Calculated properties

a self-supporting (001)-cut sheet of tetragonal anatase (I41/amd) TiO2 made up of 3 layers of cations (nothing adsorbed on either face) was studied in HSE06 on r2SCAN+rVV10 geometries (remark: not checked against measurements; the k-mesh can miss a band edge), where its electron affinity (from the bulk band edge, mean of both faces) equals 4.32 eV.
Within rev-vdW-DF2, O_int inside the layer in free-standing BiOCl monolayer (remark: the same atoms are lower as another defect; such values missed their lab check) is found to have a transition level above valence band (+2/0) of 0.17 eV, a transition level below conduction band (+2/0) of 2.58 eV and a transition level relative to the vacuum level (+2/0) of -7.49 eV.
gaseous LaCp2(NHtBu) was studied in PBE0-D3(BJ), where its dipole moment equals 1.25 D, its HOMO energy equals -5.98 eV, its computed HOMO-LUMO gap equals 4.75 eV, its zero-point energy equals 795.9 kJ/mol, its standard entropy at 298 K equals 576 J/(mol K) and its harmonic wavenumber of the strongest infrared band equals 782 cm-1.
Within r2SCAN meta-GGA, an O atom (bonded to 1 In, 1 Ga and 1 Zn; 3.38 Å from the defect) at an O vacancy (charge +2; the missing O was bonded to 2 In, 1 Ga and 1 Zn; nearest metals Ga at 2.1 Å, In at 2.3 Å, Zn at 2.5 Å, In at 2.7 Å and Ga at 3.6 Å) in amorphous 1:3:2 indium-gallium-zinc oxide (remark: not checked against measurements; a learned potential made the glass; includes a lasting rearrangement of the glass; without the cell's charged background, about 0.2 eV higher per unit of positive charge; with the core hole its sign may differ) is found to have an initial-state O 1s binding-energy shift (relative to its element's mean in the defect-free film) of -0.37 eV and an initial-state O 1s binding-energy shift (relative to the same atom without the defect) of -0.21 eV.
the gas-phase reaction ZrCl3(NCO) → ZrCl3 + NCO was studied in a collision-limit estimate on r2SCAN-D4//PBE0-D3(BJ) (remark: not checked against measurements), where its log10 of an upper bound on the high-pressure rate constant in s⁻¹ (200 °C) equals -34.6, its log10 of an upper bound on the high-pressure rate constant in s⁻¹ (300 °C) equals -25.3 and its log10 of an upper bound on the high-pressure rate constant in s⁻¹ (400 °C) equals -18.9.
The band of the O-H stretch of OH bonded to two Hf (one mode per cell) at the reacting site after the step Hf-O-H* + HfCl4 → Hf-O-HfCl3* + HCl (earlier: HfCl4 binds at O-H and loses Cl as HCl, then H2O replaces the grafted group's Cl with OH, releasing HCl (three times)) on low-cristobalite SiO2(101) (single-silanol coverage: 4.9 nm⁻²) (computational cell 1.6 nm² in area) was studied in r2SCAN+rVV10 (remark: the product may have lower forms), where its mean length of the stretching bonds equals 0.963 Å and its Cartesian force constant between the bond's two atoms (along the bond) equals 49.4 eV/Å².
Pca21-phase ZrO2 with yttrium on 6.25% of its cation sites, 1.56% of its O sites vacant to compensate and a further 1.56% vacant without compensation (zero pressure, one Zr30Y2O62 SQS) was studied in DFT-LDA (remark: not checked against measurements), where its computed band gap (counting any defect levels) equals 1.19 eV.
a free-standing Hf0.5Zr0.5O2 slab (parent phase: monoclinic P21/c, orientation: (101), cation layers: 8) (Hf and Zr ordered on alternating planes, unpassivated) was studied in HSE06 on r2SCAN+rVV10 geometries (remark: not checked against measurements), where its surface energy (mean of both faces) equals 1.63 J/m2, its energy relative to the bulk monoclinic (P21/c) phase equals 522.7 meV per cation and its magnitude of the difference between its faces' vacuum levels equals 0.01 eV.
an isolated pair of neutral Y and Tc atoms (lowest electronic state found, relative to the separate atoms) was studied in scalar-relativistic r2SCAN (remark: not checked against measurements), where its interaction energy (0.3 Å apart) equals 10147.4 eV, its interaction energy (0.35 Å apart) equals 6852.8 eV, its interaction energy (0.4 Å apart) equals 4878.9 eV, its interaction energy (0.45 Å apart) equals 3440.4 eV, its interaction energy (0.5 Å apart) equals 2462.4 eV and its interaction energy (0.6 Å apart) equals 1369.9 eV.
Within ωB97M-V without VV10//ωB97X-D3(BJ), gaseous TiMe4 (name: tetramethyltitanium) is found to have a dipole moment of 0.01 D.
Within r2SCAN on r2SCAN+rVV10 geometries, a C atom (in C2H6N; bonded to 3 H and N, and to La of the surface; C-N 1.47 Å, C-surface La 3.06 Å) of the adsorbed product of the step Hf(NMe2)4 → Hf(NMe2)3* + NMe2* on bare hexagonal La2O3(0001) (coverage 0.83 per nm²) (remark: the product may have lower forms) is found to have a Bader charge of C (ground state) of 0.38 e.
Within DFT-LDA, Ca/Ti co-substituted wurtzite AlN with cation-site fractions of 8.33% Ca and 8.33% Ti ((0001)-oriented film at -2% biaxial strain, single Al40Ca4Ti4N48 special quasirandom structure) (remark: not checked against measurements) is found to have a static permittivity perpendicular to c (at fixed strain) of 9.16 and a static permittivity along c (at fixed strain) of 11.43.
The jump of one solute Ta atom into a neighboring Al vacancy in Al [Fm-3m] (2.83 Å jump with fractional vector 0, 0.5, 0.5) was studied in r2SCAN + a wind-force scattering model (remark: this method missed its lab check), where its electron-wind coefficient K, the wind's effective charge times the resistivity (negative if pushed along the electron flow) (current along the jump) equals -1132 μΩ cm.
An ordered monolayer of the carboxylic acid C13H10O2 (R-COOH → RCOO* + ½ H2, R = biphenyl-4-yl) on bare W(110) substrate (grafting density 3.54 molecules/nm², 1 per simulation cell) was studied in optB88-vdW on rev-vdW-DF2 geometries (remark: this kind of calculation missed its lab check; such changes were mostly too negative; noisy by about 0.05 eV; a carboxylate has bent over, and binds through its carbon too), where its change in work function on coating equals -0.96 eV.
monoclinic CoZn13 [No. 12] was studied in optB88-vdW//rev-vdW-DF2 (remark: not checked against measurements), where its harmonic enthalpy of formation at 298 K equals -0.048 eV/atom.
AuCu3-type MgPd3 was studied in r2SCAN + Boltzmann transport (remark: this method missed its lab check), where its electron mean free path at 295 K, as ρλ over the phonon-limited resistivity equals 9.90 nm and its current-weighted electron mean free path at 295 K equals 14.5 nm.
Si on Ge's site at the 30° Shockley partial in Ge [Fd-3m] (Burgers vector 1/6⟨112⟩, line along ⟨110⟩, glide plane (111), core structure: glide set, with its core atoms paired along the line, one defect per 16.1 Å of line) was studied in r2SCAN meta-GGA, where its distance from Si to its nearest atom (in the bulk, charge 0) equals 2.42 Å, its Löwdin charge of Si (in the bulk, charge 0) equals 0.13 e and its relaxation volume (in the bulk, charge 0) equals -3.3 Å³.
Within HSE06 on r2SCAN geometries, an O atom (bonded to 3 In; 3.45 Å from the defect) at an O vacancy holding one H (charge -1; as H on metal; the missing O was bonded to 2 In, 1 Ga and 1 Zn; nearest metals Ga at 1.7 Å, Zn at 2.6 Å, In at 2.6 Å, In at 3.0 Å and Zn at 3.4 Å) in low-density amorphous InGaZnO4 (4.75 g/cm³) (remark: such values missed their lab check; a learned potential made the glass; it may ionize in a larger cell; metals trap two of the electrons, and in HSE06 such forms are almost never as stable as charge +1; includes a lasting rearrangement of the glass) is found to have a quadrupole coupling C_Q of ¹⁷O of 5.60 MHz.
H_i in a-In-Zn-O (In:Zn = 1:1) (28 sampled electron trap sites, EF at the CBM) was studied in DD-PBE0 (remark: a learned potential made the glass), where its share of sites whose stable charge is +1 equals 100 %.
Within ωB97M(2)//PBE0-D3(BJ), the gas-phase reaction SbH2(NCO) → SbH + HNCO (remark: not checked against measurements) is found to have a reaction enthalpy at 298 K of 111.7 kJ/mol.
The reaction [C4H7O]* + HfCl4 → Cl* + [C4H7O]HfCl3* at a full inhibitor layer of butanal (bound by butanal → C4H7O* + ½ H2; 6.1 per nm²) on clean cobalt (0001) surface (cell footprint 1.47 nm², gas pressure set to 10 Pa) was studied in transition-state theory on optB88-vdW//r2SCAN+rVV10 (remark: not checked against measurements; a higher saddle may lie on the way; from a constrained structure, not a true saddle; the product can fall back, so it assumes a further step that takes 1 s; the top may be a constrained point on the way into the layer; with estimated vibrations), where its log10 of the net rate per site in s⁻¹, ignoring competing reactions (150 °C) equals -36.0, its log10 of the net rate per site in s⁻¹, ignoring competing reactions (250 °C) equals -31.8 and its log10 of the net rate per site in s⁻¹, ignoring competing reactions (350 °C) equals -28.8.
Rh on Co's site in B20 CoSi [P213] was studied in RPBE (remark: not checked against measurements), where its relaxation volume equals 5.3 Å³, its slope of the formation energy with tensile biaxial strain in the (001) plane equals -82 meV/% and its slope of the formation energy with tensile strain under uniaxial stress along [100] equals -29 meV/%.
GaAs (F-43m) with Be replacing 3.7% of the Ga atoms (8.1×10²⁰ cm⁻³) (neutral dopants in a periodic supercell, undoped r2SCAN lattice parameters, without SOC) was studied in HSE06 on r2SCAN geometries (remark: this method missed its lab check), where its rise of the absorption edge (undoped host with as many holes in rigid bands) equals 0.480 eV, its optical effective mass (undoped host with as many holes in rigid bands) equals 0.408 m_e and its unscreened plasma energy (undoped host with as many holes in rigid bands) equals 1.66 eV.
Within RPBE//rev-vdW-DF2, scission of SiH3CH3* into SiH2CH3* and H* on the (011) face of IrSi terminated by Si (axes b < a < c) (remark: the saddle has no imaginary mode on a rigid slab; it probably has a faster way to split; the saddle is mainly another motion than the bond's breaking) is found to have an energy of the transition state relative to the gas-phase reactant of 0.24 eV.
Within CCSD(T)//PBE0-D3(BJ), the gas-phase reaction Ga(NEt2) → Ga(NHEt) + C2H4 (remark: not checked against measurements) is found to have a reaction enthalpy at 298 K of 75.5 kJ/mol.
Within B3LYP-D4/C-PCM with no outer waters, [Sc(H2O)7]³⁺ in aqueous solution (capped octahedral, singlet) is found to have a O-H bond length of the most positive H of 0.972 Å, a zero-point energy of 456.4 kJ/mol and a coordination number of Sc of 7.
Within rev-vdW-DF2, cyclo[CH2CH2CH2CH2CH2] adsorbed on Mo(110) is found to have a zero-point energy change on adsorption of -0.06 eV, a net Bader charge on the adsorbate of -0.07 e, a work function change on adsorption (one adsorbate per 1.12 nm²) of -0.63 eV and a highest harmonic wavenumber of the adsorbate of 2998 cm-1.
Within r2SCAN+rVV10//rev-vdW-DF2, Al(acac)(CH3)2 adsorbed on Al-terminated θ-CuAl2(001) (acac: acetylacetonate) (remark: the same calculation in rev-vdW-DF2 missed its lab check) is found to have an adsorption energy (negative if bound) of -1.99 eV and a formation energy (against Al(s), CH4(g), H2O(g) and H2(g)) of 3.38 eV.
The removal of one surface atom as H2O(g) on rearranged form of amorphous Al2O3 with OH, after adsorbing 7.2 HCl per nm² (1.11 nm² cell) was studied in HSE06//r2SCAN+rVV10 (remark: not checked against measurements; a rebuilt layer, which a real surface needn't reach; an upper bound; one patch of a glass that a learned potential made), where its removal energy (at the easiest site found, with any ligands taken from the surface) equals 0.91 eV.
Within PBE0-D3(BJ)/SMD//B3LYP-D4 with no outer waters, Cl⁻ binding to [Au(H2O)4]³⁺ in water to give [AuCl(H2O)3]²⁺ and H2O (remark: the same calculation in ωB97M-V/SMD missed its lab check; the method's mean absolute error on like measurements is 8.8 log units) is found to have a log10 of the binding constant at 25 °C of 28.5.
one Ga atom on defect-free freestanding single-layer InSe (at the site where it adsorbs) was studied in r2SCAN+rVV10 (remark: the spin state depends on the k-mesh), where its Hirshfeld moment of Ga equals 0.03 μB and its net spin moment equals 1 μB.
Within r2SCAN meta-GGA, SnO2 (P42/mnm) doped on the Sn site at an atomic ratio Sb/(Sb + Sn) = 2.08% (5.7×10²⁰ cm⁻³) (host at its undoped r2SCAN lattice constants, with an ordered array of neutral impurities) (remark: the same calculation in HSE06 missed its lab check) is found to have a change from spin-orbit coupling in the optical effective mass (undoped host with as many electrons in rigid bands) of 0.0 %.